We ran DD-PBE0 on HSE06 geometries on B on Si's site next to interstitial Fe in diamond cubic Si (Fd-3m) (charge +1, spin 2, about Cs symmetry, nucleus: Si with 1 B at 2.10 Å and 3 Si at 2.39 Å, 4.27 Å from the atom with the most spin) (remark: the isotropic part lacks core polarization) and found that its ²⁹Si a_iso is -10.0 MHz and its axial spin-dipolar term b of the ²⁹Si A-tensor (A∥ = a_iso + 2b) is -1.14 MHz.